r2SCAN gives Ca2Au6Sb [P-3m1] an elastic modulus c$_{11}$ of 104 GPa, an elastic modulus c$_{12}$ of 69.6 GPa, an elastic modulus c$_{13}$ of 78.2 GPa, an elastic modulus c$_{33}$ of 119 GPa, an elastic modulus c$_{44}$ of 27.8 GPa and an elastic modulus c$_{14}$ of 16.6 GPa.